1. Hg3STe2 (Imm2): PBEsol modulus of rigidity (Hill average) 14.37 GPa, Hill Young's modulus EH 39.07 GPa, Poisson's ratio from the Hill-averaged bulk and shear moduli 0.360, longitudinal wave velocity of the polycrystalline aggregate 2.890 km/s, transverse sound velocity vt of the polycrystalline aggregate 1.352 km/s, Debye temperature from elastic constants 143.8 K